orthorhombic AlCo2Cu2Ta [Imm2, #44]; PBEsol; calculated band gap: 0.0 eV
orthorhombic SbY2 [Pnma, #62], (001) facet, 14.4 Å film; PBEsol; work function: 3.6 eV
orthorhombic CoFePt2 [Pmmm, #47]; PBEsol; formation energy: -0.1 eV per atom
monoclinic AlAsGeSr2 [P21/m, #11]; PBEsol; volume: 29 Å³ per atom